Formula & Symmetry & Functional & Result \\
\hline
Ti2ZnPb & P4/mmm & DFT-PBEsol & DOS near E_F (about ±0.2 eV) 0.789 states/eV per atom; ⟨v_F⟩ 3.577 10⁵ m/s; Voigt–Reuss–Hill shear modulus 60.71 GPa; VRH Young's modulus 154.0 GPa; elastic stiffness c11 159.3 GPa; elastic stiffness c12 79.87 GPa \\
double perovskite MgLa2GeO6 & - & DFT-r2SCAN & E_form -3.12 eV atom⁻¹ \\